crystal; system; functional; magnetic moment within the H's atomic spheres (at 3.66 fs) [μB]; magnetic moment within the H's atomic spheres (at 10.35 fs) [μB]; magnetic moment within the H's atomic spheres (at 21.11 fs) [μB]; magnetic moment within the H's atomic spheres (at 33.11 fs) [μB]; magnetic moment within the H's atomic spheres (at 45.91 fs) [μB]
Ge(100)-(2×1), with one H on each dimer atom; recoil ejection of H from the surface, kick 50° from the outward normal at a random open azimuth to the H atom, which has 1 H-Ge bond to the surface and is outermost, 1.28 nm² cell at 0 K, one trajectory after a recoil of 3.892 eV; r²SCAN molecular dynamics; 0.00; 0.34; 0.38; 0.38; 0.38